Simulation summary

* amorphous Al2O3 with 7.2 OH per 100 Å² of surface, inhibitor layer of benzoic acid (bound by PhCOOH + OH* → C7H5O2* + H2O), 1.11 nm² cell: HSE06-D3(BJ)//r²SCAN+rVV10 (remark: r2SCAN+rVV10 missed its lab check on layers' densities and losses; one patch of a glass that a learned potential made; the slab has a lower form) saturation coverage (until sites run out or further molecules gain over 1.0 eV less than the first) 4.5 molecules per nm²